First-principles data

When a neutral native oxygen interstitial (O_i) in Ba2TiRuO6 (P4/mmm, #123) (supercell of 30 atoms) is calculated with HSE06, the D(E) averaged from about 0.4 eV below to about 0.4 eV above EF is 0.022 states/eV per atom, the degree of spin polarisation around EF is -94.30 %, the net spin magnetisation per cell is 6 μ_B and the maximum spin magnetic moment on a single atom is 1.285 μ_B.
We ran HSE06 on a (11-20) film of InGa4Bi (about 7 Å thick, with Sn for the outermost Ga) and found that its computed E_gap is 0.00 eV.
We ran vdW-DF-C09 on In3AlGa2P6 (Cm, #8) (remark: doubtful: it includes the strain energy of another functional's geometry) and found that its mixing energy relative to InGaP2 and InAlP2 in the Cm structure is 0.432 meV/atom.
We ran GAM on the (10-10) surface of Ni2AuCuSn4 (P-3m1) (10.5 Å film) and found that its E_vac − EF is 4.19 eV.
We ran BEEF-vdW on TaNi2Al3 (P4/mmm, #123) and found that its V/N is 13.7 Å^3/atom.
We ran r2SCAN on Ba2Bi2O2Te3 (C2/m) (remark: doubtful) and found that its conduction-band effective mass is 0.28 m_0.
When W5Mo4 (I4/mmm, #139) is calculated with HSE06, the computed E_gap is 0.00 eV.
We ran r2SCAN+rVV10 on a neutral cadmium-on-aluminum antisite (Cd_Al) (site 1 of 2) in CdAl2S3Se (P1, #1) (supercell of 35 atoms) and found that its net spin magnetisation per cell is 1 μ_B and its maximum spin magnetic moment on a single atom is 0.160 μ_B.